First-principles data

Formula & Symmetry & System & Method & Result \\
\hline
hexagonal Al1 Co1 & P6/mmm & - & SCAN & cell volume per atom 13.9 Å3/atom \\
triclinic As2 Be1 Mg1 P2 Pb2 & P1 & - & PBEsol & heat of formation -0.03 eV/atom \\
tetragonal Al1 Co2 Ni1 & P4/mmm & - & LDA & calculated band gap 0.00 eV \\
monoclinic Bi2 Sb2 Se1 Te5 & C2/m & - & HSE06+D3(BJ) & calculated band gap 0.46 eV \\
Al2Tl2SSe3 & P3m1 & - & PBEsol & cell volume per atom 22.4 Å3/atom \\
AuCl & I41/amd & +3% biaxial strain in the (001) plane & r2SCAN & cell volume per atom 26.7 Å3/atom \\
AgAlGeS4 & I-4 & - & r2SCAN & mean electronic dielectric constant ε∞ 5.626; directionally averaged long-wavelength refractive index 2.372; birefringence Δn (ne − no) -0.051 \\
Sr3Lu2O5Te & P4/mmm & - & r2SCANh & calculated minimum vertical band gap 3.412 eV; median energy of optical transitions 7.418 eV \\
tetragonal Mg1 Pt2 Sc1 Y1 & I-4m2 & - & r2SCAN & cell volume per atom 20.8 Å3/atom \\
Hf2Zr2CN3 & Cmmm & - & HSE06 & density of states within about 0.2 eV of the Fermi energy 0.236 states/eV per atom \\
monoclinic Ge1 N2 O1 Si1 & Cm & +1.5% biaxial strain parallel to (001) & PBE0 & calculated band gap 5.93 eV \\
BaHfBi2 & R-3m & -2% biaxial strain in the (0001) plane & r2SCAN & density of states within about 0.2 eV of the Fermi energy 0.198 states/eV per atom; average band velocity magnitude at EF 5.926 10⁵ m/s; strain energy 6.263 meV/atom; average in-plane stress (tensile positive) -1.506 GPa \\